Simulation summary

binary-encounter-Bethe (BEB) theory on G0W0 levels//ωB97X-D3(BJ) gives gaseous Co(CO)(NO) (name: carbonyl(nitrosyl)cobalt) (remark: not checked against measurements; spin-contaminated) a 8 eV total electron ionisation (EI) cross-section of 0.00972 Å², a 10 eV total electron ionisation (EI) cross-section of 0.331 Å², a 12 eV total electron ionisation (EI) cross-section of 0.868 Å², a 15 eV total electron ionisation (EI) cross-section of 1.64 Å², a 20 eV total electron ionisation (EI) cross-section of 3.34 Å² and a 30 eV total electron ionisation (EI) cross-section of 6.27 Å².

binary-encounter-Bethe (BEB) theory on G0W0 levels//ωB97X-D3(BJ) predicts that gaseous TiF2 (name: titanium difluoride) (remark: not checked against measurements) has a 8 eV total electron ionisation (EI) cross-section of 0.00737 Å², a 10 eV total electron ionisation (EI) cross-section of 0.191 Å², a 12 eV total electron ionisation (EI) cross-section of 0.415 Å², a 15 eV total electron ionisation (EI) cross-section of 0.773 Å², a 20 eV total electron ionisation (EI) cross-section of 1.98 Å² and a 30 eV total electron ionisation (EI) cross-section of 3.71 Å².

binary-encounter-Bethe (BEB) theory on G0W0 levels//ωB97X-D3(BJ) gives gaseous MoCl3(NCMe)2 (name: bis(acetonitrile)trichloromolybdenum) (remark: not checked against measurements) a 8 eV total electron ionisation (EI) cross-section of 0.219 Å², a 10 eV total electron ionisation (EI) cross-section of 0.918 Å², a 12 eV total electron ionisation (EI) cross-section of 3.12 Å², a 15 eV total electron ionisation (EI) cross-section of 7.43 Å², a 20 eV total electron ionisation (EI) cross-section of 14.3 Å² and a 30 eV total electron ionisation (EI) cross-section of 23.7 Å².

binary-encounter-Bethe (BEB) theory on G0W0 levels//ωB97X-D3(BJ) gives gaseous Mo(NH2)4 (name: tetraamidomolybdenum) (remark: not checked against measurements) a 8 eV total electron ionisation (EI) cross-section of 0.651 Å², a 10 eV total electron ionisation (EI) cross-section of 1.54 Å², a 12 eV total electron ionisation (EI) cross-section of 2.97 Å², a 15 eV total electron ionisation (EI) cross-section of 5.40 Å², a 20 eV total electron ionisation (EI) cross-section of 9.48 Å² and a 30 eV total electron ionisation (EI) cross-section of 14.7 Å².

binary-encounter-Bethe (BEB) theory on G0W0 levels//ωB97X-D3(BJ) gives gaseous GaMe2(AsH3) (name: (arsine)dimethylgallium) (remark: not checked against measurements) a 8 eV total electron ionisation (EI) cross-section of 0.434 Å², a 10 eV total electron ionisation (EI) cross-section of 0.968 Å², a 12 eV total electron ionisation (EI) cross-section of 1.84 Å², a 15 eV total electron ionisation (EI) cross-section of 3.77 Å², a 20 eV total electron ionisation (EI) cross-section of 7.59 Å² and a 30 eV total electron ionisation (EI) cross-section of 12.5 Å².

binary-encounter-Bethe (BEB) theory on Hartree-Fock orbitals with an ωB97M-V threshold predicts that gaseous Ni(CO)2(py) (name: dicarbonyl(pyridine)nickel) (remark: not checked against measurements; its ionization threshold is unsure) has a 8 eV total electron ionisation (EI) cross-section of 0.169 Å², a 10 eV total electron ionisation (EI) cross-section of 0.532 Å², a 12 eV total electron ionisation (EI) cross-section of 1.18 Å² and a 15 eV total electron ionisation (EI) cross-section of 2.42 Å².

binary-encounter-Bethe (BEB) theory on G0W0 levels//ωB97X-D3(BJ) predicts that gaseous ReH4 (name: rhenium tetrahydride) (remark: not checked against measurements) has a 8 eV total electron ionisation (EI) cross-section of 0.0152 Å², a 10 eV total electron ionisation (EI) cross-section of 0.360 Å², a 12 eV total electron ionisation (EI) cross-section of 0.815 Å², a 15 eV total electron ionisation (EI) cross-section of 2.29 Å², a 20 eV total electron ionisation (EI) cross-section of 4.54 Å² and a 30 eV total electron ionisation (EI) cross-section of 7.05 Å².

binary-encounter-Bethe (BEB) theory on Hartree-Fock orbitals with an ωB97M-V threshold gives gaseous Co(allyl)(CO)2 (name: (allyl)dicarbonylcobalt) (remark: not checked against measurements; its ionization threshold is unsure) a 8 eV total electron ionisation (EI) cross-section of 0.0913 Å², a 10 eV total electron ionisation (EI) cross-section of 0.457 Å², a 12 eV total electron ionisation (EI) cross-section of 0.954 Å² and a 15 eV total electron ionisation (EI) cross-section of 2.02 Å².

binary-encounter-Bethe (BEB) theory on G0W0 levels//ωB97X-D3(BJ) gives gaseous Ru(PhEt)(cod) (name: (1,5-cyclooctadiene)(ethylbenzene)ruthenium) (remark: not checked against measurements) a 8 eV total electron ionisation (EI) cross-section of 0.743 Å², a 10 eV total electron ionisation (EI) cross-section of 2.85 Å², a 12 eV total electron ionisation (EI) cross-section of 5.70 Å², a 15 eV total electron ionisation (EI) cross-section of 11.9 Å², a 20 eV total electron ionisation (EI) cross-section of 23.0 Å² and a 30 eV total electron ionisation (EI) cross-section of 38.5 Å².

binary-encounter-Bethe (BEB) theory on G0W0 levels//ωB97X-D3(BJ) predicts that gaseous AlMe(NMe3) (name: methyl(trimethylamine)aluminium) (remark: not checked against measurements) has a 8 eV total electron ionisation (EI) cross-section of 0.967 Å², a 10 eV total electron ionisation (EI) cross-section of 2.07 Å², a 12 eV total electron ionisation (EI) cross-section of 3.17 Å², a 15 eV total electron ionisation (EI) cross-section of 5.21 Å², a 20 eV total electron ionisation (EI) cross-section of 9.29 Å² and a 30 eV total electron ionisation (EI) cross-section of 14.9 Å².

binary-encounter-Bethe (BEB) theory on G0W0 levels//ωB97X-D3(BJ) predicts that gaseous W(NtBu)(NMe2)2 (name: (tert-butylimido)bis(dimethylamido)tungsten) (remark: not checked against measurements) has a 8 eV total electron ionisation (EI) cross-section of 1.22 Å², a 10 eV total electron ionisation (EI) cross-section of 2.71 Å², a 12 eV total electron ionisation (EI) cross-section of 4.59 Å², a 15 eV total electron ionisation (EI) cross-section of 8.61 Å², a 20 eV total electron ionisation (EI) cross-section of 17.0 Å² and a 30 eV total electron ionisation (EI) cross-section of 28.7 Å².